Imma Zn2SnO4(001) [spinel (100)] on I4/mmm Bi2O2Se(101) was studied in r²SCAN+rVV10 with HSE06 band edges, where its conduction-band edge of Zn2SnO4 above that of Bi2O2Se equals 0.75 eV.
tetragonal PtIr2Fe in I-4m2, #119 was studied in r²SCAN with spin–orbit coupling, where its m_orb(Fe) for M ∥ c equals 0.082 μ_B, its m_orb(Pt) for M ∥ c equals 0.036 μ_B, its local orbital moment on Fe for spin quantisation along the a axis equals 0.089 μ_B and its local orbital moment on Pt for spin quantisation along the a axis equals 0.035 μ_B.
Within r2SCAN, orthorhombic Ga5Ru6Cr in Cmmm, #65 is found to have a mean spins by Hirshfeld partitioning (Cr) of 2.48 μB.
Within r2SCAN, tetragonal Ga2Ca5As in I4/mcm, #140 is found to have an EFG V_zz (Ga) of -4.71 ×10²¹ V/m², a gallium electric field gradient (EFG) asymmetry parameter of 0.43, an unsigned quadrupole coupling constant (QCC) of Ga of 19.5 MHz, a max. NQR freq. (Ga) of 10.0 MHz, an EFG V_zz (As) of 0.85 ×10²¹ V/m² and an arsenic electric field gradient (EFG) asymmetry parameter of 0.92.